Calculated properties

crystal  symmetry  case  method  result
MgTiN2 (magnesium titanium nitride)  I-42d  -  GGA-PBEsol  average electron effective mass 0.82 m_e
intermetallic La3PtGa5  P-62m  -  PET-OMat-S (machine-learned potential)  volume 23 Å^3/atom
HfVCoSi2 (hafnium vanadium cobalt silicide)  I-4m2  -  HSE  DOS near EF (about ±0.2 eV) 0.378 states/eV per atom; spin polarisation in the vicinity of the Fermi level 1.86 %; maximum local spin moment 2.564 μB
intermetallic Pt3Co2  Cmmm  -  LDA  net spin moment 1.0 μB/atom
CoNb  Pm-3m  on the lattice of CoV  GGA-PBEsol  DOS near EF (about ±0.2 eV) 1.501 states/eV per atom; mean carrier speed at the Fermi energy 4.013 10⁵ m/s; maximum local spin moment 0.000 μB
Hf2Sn3S4Se6  P3m1  -1.5% biaxial strain in the (0001) plane  TASK  average electron effective mass 0.51 m_e
S1 Se1 Sn2  -  free-standing 2D crystal, biaxially strained in plane by +1.5%  GGA-PBEsol  average electron effective mass 0.15 m_e
Ge3 Hf2 O9 Sn1  P4/mmm  pressure: 1.5 GPa  HSE06@PBE  theoretical energy gap 2.8 eV